First-principles data

With hybrid DFT (HSE06), we obtain for an interstitial Zn atom in Si (in its lowest form at each charge) an elastic dipole P at charge +1, Fermi level at the valence band maximum, with Pij = P δij (positive for expansion of the host) of 6.7 eV.